Computed values

Within HSE06, the (110) surface of FeCo5 (P4/mmm) (6.9 Å film) (remark: doubtful: the cells may be in different spin or electronic states, so their differences needn't come from the stated change) is found to have a WF of 4.1 eV. A (010)-oriented surface of monoclinic InAg2Se2S (Cc, no. 9) (6.2 Å thick film) was studied in LDA (remark: doubtful), where its WF equals 5.9 eV. Within LDA, a (100)-oriented film of Rh8Cr (slab thickness ca. 8 Å, Miller indices {110} referred to the underlying cubic lattice) is found to have a WF of 4.8 eV. A (11-20)-oriented surface of hexagonal AuTa4SiC2 (P-6m2, no. 187) (4.8 Å thick film) was studied in PBEsol, where its WF equals 4.3 eV. The (110) surface of Hf2VC3 (I4/mmm) (4.5 Å film) was studied in HSE06, where its WF equals 3.1 eV. A (110)-oriented surface of tetragonal ordered Hf0.2Ti0.8C (I4/mmm, no. 139) (6.6 Å thick film) was studied in optB88-vdW, where its WF equals 4.6 eV. Within PBEsol, a (010)-oriented surface of orthorhombic Mo2WTa2 (Fmm2, no. 42) (6.8 Å thick film) is found to have a WF of 4.8 eV. Within r2SCAN+rVV10, a (10-10)-oriented surface of delafossite AlAgO2 (R-3m, no. 166) (5.0 Å thick film) is found to have a WF of 5.0 eV. A (10-10)-oriented surface of hexagonal Zn6TaTi2 (P6/mmm, no. 191) (12.6 Å thick film) was studied in PBEsol, where its WF equals 4.7 eV. The (10-11) surface of Co2Sb3 (R-3c) (10.5 Å film) was studied in r2SCAN, where its WF equals 4.6 eV. Within HSE06, a (10-10)-oriented surface of trigonal Ga2AgPd2Sc (P-3m1, no. 164) (7.6 Å thick film) is found to have a WF of 4.5 eV. A (100)-oriented surface of tetragonal Y4N3 (I4/mmm, no. 139) (7.3 Å thick film) was studied in HSEsol, where its WF equals 2.0 eV. A (110)-oriented surface of cubic BiInAg (F-43m, no. 216) (9.6 Å thick film) was studied in r2SCAN, where its WF equals 4.1 eV. A (001)-oriented surface of tetragonal HgTl2SiTe4 (I-42m, no. 121) (17.5 Å thick film) was studied in TASK, where its WF equals 5.2 eV. A (100)-oriented surface of tetragonal Zn5Pd2Ir (I4/mmm, no. 139) (5.8 Å thick film) was studied in HSE06, where its WF equals 4.5 eV. The (0001) surface of Y2Pt6Si (R-3m) (5.8 Å film) was studied in HSE06, where its WF equals 4.7 eV. A (110)-oriented surface of tetragonal InZnY2 (P4/mmm, no. 123) (7.6 Å thick film) was studied in PBEsol, where its WF equals 3.7 eV. A (100)-oriented surface of monoclinic Au6Pd2Hf (C2/m, no. 12) (11.7 Å thick film) was studied in PBEsol, where its WF equals 4.7 eV. A (100)-oriented surface of tetragonal Bi2Pd4Ca (P4_2/mnm, no. 136) (4.0 Å thick film) was studied in WC, where its WF equals 4.2 eV. The (11-20) surface of Sc2ZrN2 (R-3m) (6.4 Å film) was studied in r2SCAN, where its WF equals 3.0 eV. A (110)-oriented film of Bi2InY (approx. thickness 9 Å, Sc instead of the outermost Y) was studied in r2SCAN, where its WF equals 3.9 eV. Within PBEsol, a (110)-oriented surface of tetragonal Ag4Sc (I4/m, no. 87) (9.2 Å thick film) is found to have a WF of 4.3 eV. Within PBEsol, a (10-10)-oriented surface of hexagonal InZr3 (P6_3/mmc, no. 194) (10.8 Å thick film) is found to have a WF of 3.5 eV. Within r2SCAN, the (101) surface of η-Mn3N2 (I4/mmm) (10.9 Å film) (remark: not the ground state) is found to have a WF of 4.1 eV.